Q: What does SevenNet-0 (machine-learned potential) give for a substitutional silver impurity at the copper site (AgCu) in HfCu4Al intermetallic (space group F-43m) (substitution level 1/16)?
A: The substitution energy is 0.61 eV.

Q: What does PET-OMAD-S (machine-learned potential) give for CHf2N2Nb2 (space group Imm2) (remark: without LO-TO splitting)?
A: The highest zone-center phonon frequency is 654 cm⁻¹.